First-principles data

nickel at the (10-12)[1-210] symmetric tilt grain boundary in hcp ruthenium, areal solute density 1/0.69 nm⁻² by r2SCAN meta-GGA (remark: this method missed its lab check) => E<sub>seg</sub> at the most favorable segregation site, relative to a substitutional site in bulk Ru (negative if bound) -0.56 eV